DFT results

crystal	functional	remark	result
Nb3Te/diamond(001) metal-semiconductor junction	r2SCAN meta-GGA	-	interface energy 3.74 J m-2
Tl(0001)/zircon-type ZrSiO4(100)	r2SCAN+rVV10	-	separation between the metal and substrate slabs 2.30 Å
Ia-3 In2O3(110) on F-43m BN(110)	r2SCAN+rVV10 with HSE06 band edges	-	valence-band edge of In2O3 above that of BN -1.34 eV; conduction-band edge of In2O3 above that of BN -4.53 eV
orthorhombic Nb5B6(010) contact on tetragonal MgGeP2(110)	r2SCAN+rVV10 with HSE06 band edges	this method failed a lab check: a barrier's change between two metals on one substrate	n-SBH 0.92 eV; p-SBH 1.16 eV